According to HISS, Mg on Ga's site with added H near the interface of pseudomorphic Al0.25Ga0.75N on GaN(0001) (3.7 Å into the GaN from interface 1, the Ga face, (0001), of GaN against Al0.25Ga0.75N) (remark: one site in one model; shallow levels aren't counted) has a charge state stable throughout the band gap of GaN of 0.00 e.
According to HSE06, a Si dangling-bond site backed by three N and substituted with B, near the interface of Si3N4 on the polar orientations of GaN (1.0 Å into amorphous Si3N4 from interface 2 (N face, (000-1), of GaN)) (remark: one site in one model; shallow levels aren't counted) has a charge state stable throughout the band gap of GaN of 0.00 e.
According to HSE06, a Ga dangling bond (backed by three N) after F addition, near the SiO2/GaN(1-100) interface (z = 0.7 Å into GaN, with z = 0 at interface 2) (remark: one site in one model; shallow levels aren't counted; a lower structure may be missing) has a charge state stable throughout the band gap of GaN of 0.00 e.